Calculated properties

TlTaTeO6 (P312)
functional: HSE06
HSE06 lattice thermal conductivity in the a direction at 300 K from the phonon BTE: 3.55 W/m·K
lattice thermal conductivity along the b axis at 300 K from the Boltzmann transport equation with HSE06: 3.55 W/m·K
HSE06 κ_ph(300 K) along the crystallographic c axis from the Peierls–Boltzmann equation: 0.38 W/m·K
κ-weighted median phonon MFP (HSE06, BTE, 300 K): 11.0 nm
κ_L,avg (300 K, isotopically pure, BTE, HSE06): 2.50 W/m·K
four-phonon scattering fraction for heat-carrying phonons at 300 K (BTE, HSE06): 18.1 %